First-principles data

quartz (SiO₂) (P3₂21), substitutional C impurity at the O site paired with a K interstitial defect, net spin 0 μB at charge +3 and 1 μB at charge +2 by r2SCAN (remark: it has rearranged away from the named sites; the same atoms are lower as another defect; a lower electronic state was found; the pair isn't bound at some charges; an unsure charge correction; one vibration describes it poorly; such values missed their lab check) → Huang-Rhys parameter for charge state +3, from the relaxed geometry of charge state +2 72, 1D effective phonon energy ħΩ, charge +3, +3/+2 CCD 20 meV, Huang-Rhys parameter for charge state +2, from the relaxed geometry of charge state +3 57, 1D effective phonon energy ħΩ, charge +2, +3/+2 CCD 35 meV, luminescence band width at 0 K for capture of an electron by the defect with charge +3 0.55 eV